hybrid DFT (HSE06) gives zirconium-site gadolinium in HfZrO4 in P21 (an ordered alloy) a magnitude of the Gd displacement from its lattice site for defect charge +1 of 0.05 Å.